Y6IrAg5 in Cmmm
functional: r2SCAN
colour CIELAB (L*): 71
colour CIELAB (a*): 3
colour CIELAB (b*): 11
colour CIELAB (C*): 11

K2Na3Pb in R-3m
functional: r2SCAN
colour CIELAB (L*): 83
colour CIELAB (a*): -2
colour CIELAB (b*): 4
colour CIELAB (C*): 5